Computed values

monoclinic ZrO2 (space group P21/c), F on O's site next to Nb on Zr's site, charge +1, spin 1/2, on the O site with 3 Zr at a mean 2.09 Å, about C1 symmetry, nucleus: O with 1 Nb at 1.99 Å and 2 Zr at 2.11 to 2.18 Å, 1.99 Å from the atom with the most spin
functional: PBEsol on HSE06 geometries
isotropic ¹⁷O hyperfine coupling a: 3.71 MHz
axial ¹⁷O hyperfine coupling b (A∥ = a + 2b): -1.75 MHz
quadrupole coupling eQVzz/h of ¹⁷O: -1.30 MHz
net spin on the atom (in its Voronoi cell): 0.021 electrons

bixbyite yttrium sesquioxide, calcium-fluorine pair (Ca$_{Y}$–F$_{O}$), charge +1, spin 1/2, on the Y site with 6 O at a mean 2.28 Å, about C1 symmetry, nucleus: O with 4 Y at 2.22 to 2.38 Å, 2.97 Å from the atom with the most spin
functional: DD-PBE0 on HSE06 geometries
isotropic ¹⁷O hyperfine coupling a: -7.76 MHz
axial ¹⁷O hyperfine coupling b (A∥ = a + 2b): -7.83 MHz
quadrupole coupling eQVzz/h of ¹⁷O: 1.06 MHz
net spin on the atom (in its Voronoi cell): 0.043 electrons

α-Al2O3 (space group R-3c), N on O's site next to interstitial Cu, charge +2, spin 1, about C1 symmetry, nucleus: O with 4 Al at 1.90 to 2.09 Å and 1 Cu at 1.94 Å, 1.94 Å from the atom with the most spin, mean of 2 alike
functional: r²SCAN on HSE06 geometries
remark: in a test radical the isotropic part was over 25% off the all-electron value
isotropic ¹⁷O hyperfine coupling a: -23.7 MHz
axial ¹⁷O hyperfine coupling b (A∥ = a + 2b): -13.0 MHz

wurtzite ZnO (space group P63mc), N on O's site next to Na on Zn's site, charge +2, spin 1, about C1 symmetry, nucleus: O with 4 Zn at 1.93 to 1.98 Å, 3.15 Å from the atom with the most spin
functional: DD-PBE0 on HSE06 geometries
isotropic ¹⁷O hyperfine coupling a: -3.74 MHz
axial ¹⁷O hyperfine coupling b (A∥ = a + 2b): -1.49 MHz
quadrupole coupling eQVzz/h of ¹⁷O: -0.52 MHz
net spin on the atom (in its Voronoi cell): 0.015 electrons

HfSiO4 (space group I41/amd), F on O's site next to Si on Hf's site, charge 0, spin 1/2, about C1 symmetry, nucleus: O with 2 Si at 1.66 to 1.74 Å and 1 Hf at 2.35 Å, 1.74 Å from the atom with the most spin
functional: PBEsol on HSE06 geometries
isotropic ¹⁷O hyperfine coupling a: -76.8 MHz
axial ¹⁷O hyperfine coupling b (A∥ = a + 2b): -7.95 MHz
quadrupole coupling eQVzz/h of ¹⁷O: -4.66 MHz
net spin on the atom (in its Voronoi cell): 0.054 electrons

baddeleyite-type hafnium(IV) oxide, lutetium-tin pair (Lu$_{Hf}$–Sn$_{Hf}$), charge 0, spin 1/2, about C1 symmetry, nucleus: O with 3 Hf at 2.05 to 2.13 Å, 2.76 Å from the atom with the most spin
functional: hybrid DFT (HSE06)
isotropic ¹⁷O hyperfine coupling a: -2.81 MHz
axial ¹⁷O hyperfine coupling b (A∥ = a + 2b): -3.72 MHz
net spin on the atom (in its Voronoi cell): 0.020 electrons
net s spin on the atom (in its PAW sphere): 0.001 electrons
net p spin on the atom (in its PAW sphere): 0.018 electrons

B1 magnesium monoxide, boron-titanium pair (B$_{Mg}$–Ti$_{Mg}$), charge -1, spin 1, about Cs symmetry, nucleus: O with 1 B at 1.35 Å, 4 Mg at 2.02 to 2.26 Å and 1 Ti at 2.28 Å, 2.28 Å from the atom with the most spin
functional: DD-PBE0 on HSE06 geometries
isotropic ¹⁷O hyperfine coupling a: -8.37 MHz
axial ¹⁷O hyperfine coupling b (A∥ = a + 2b): 3.15 MHz
quadrupole coupling eQVzz/h of ¹⁷O: 0.84 MHz
net spin on the atom (in its Voronoi cell): 0.051 electrons

low quartz (silicon(IV) oxide), aluminum-hafnium pair (Al$_{Si}$–Hf$_{Si}$), charge 0, spin 1/2, about C1 symmetry, nucleus: O with 1 Si at 1.62 Å and 1 Al at 1.73 Å, 2.38 Å from the atom with the most spin
functional: PBEsol on HSE06 geometries
remark: HSE06, which gave the structure, may spread the hole too far
isotropic ¹⁷O hyperfine coupling a: -20.9 MHz
axial ¹⁷O hyperfine coupling b (A∥ = a + 2b): -47.1 MHz
quadrupole coupling eQVzz/h of ¹⁷O: 3.95 MHz
net spin on the atom (in its Voronoi cell): 0.298 electrons

β-gallium sesquioxide, carbon-calcium pair (C$_{O}$–Ca$_{Ga}$), charge 0, spin 1/2, on the O site with 3 Ga at a mean 1.91 Å and the Ga site with 6 O at a mean 2.00 Å, about C1 symmetry, nucleus: O with 3 Ga at 1.83 to 1.99 Å, 2.71 Å from the atom with the most spin
functional: r²SCAN on HSE06 geometries
remark: in a test radical the isotropic part was over 25% off the all-electron value
isotropic ¹⁷O hyperfine coupling a: -24.2 MHz
axial ¹⁷O hyperfine coupling b (A∥ = a + 2b): -5.04 MHz

HfZrO4 (space group Pc), Sr on Hf's site next to Ti on Hf's site, polar orthorhombic phase, Hf and Zr in alternate (001) planes, charge -1, spin 1/2, about C1 symmetry, nucleus: O with 1 O at 2.07 Å, 1 Hf at 2.08 Å, 1 Zr at 2.10 Å and 1 Sr at 2.33 Å, with the most spin
functional: hybrid DFT (HSE06)
remark: this charge is never the stable one
isotropic ¹⁷O hyperfine coupling a: -56.5 MHz
axial ¹⁷O hyperfine coupling b (A∥ = a + 2b): -95.7 MHz
quadrupole coupling eQVzz/h of ¹⁷O: -9.89 MHz
field-gradient asymmetry η: 0.38
net spin on the atom (in its Voronoi cell): 0.592 electrons
net s spin on the atom (in its PAW sphere): 0.011 electrons

rutile tin(IV) oxide (space group P4$_{2}$/mnm, No. 136), chromium at the tin position (Cr$_{Sn}$), charge +1, spin 1/2, about D2h symmetry, nucleus: O with 3 Sn at 2.04 to 2.09 Å, 3.79 Å from the atom with the most spin, mean of 4 alike
functional: r²SCAN on HSE06 geometries
remark: the ground state is unsure; in a test radical the isotropic part was over 25% off the all-electron value
isotropic ¹⁷O hyperfine coupling a: -4.21 MHz
axial ¹⁷O hyperfine coupling b (A∥ = a + 2b): -0.96 MHz

tetragonal strontium titanium trioxide (space group I4/mcm, No. 140), palladium at the titanium position (Pd$_{Ti}$), charge -1, spin 1/2, about C1 symmetry, nucleus: O with 1 Ti at 1.88 Å, 1 Pd at 2.01 Å and 4 Sr at 2.67 to 2.86 Å, 2.01 Å from the atom with the most spin
functional: DD-PBE0 on HSE06 geometries
remark: some of the distortion may be the host's own
isotropic ¹⁷O hyperfine coupling a: -21.0 MHz
axial ¹⁷O hyperfine coupling b (A∥ = a + 2b): -3.52 MHz
quadrupole coupling eQVzz/h of ¹⁷O: -4.96 MHz
net spin on the atom (in its Voronoi cell): 0.018 electrons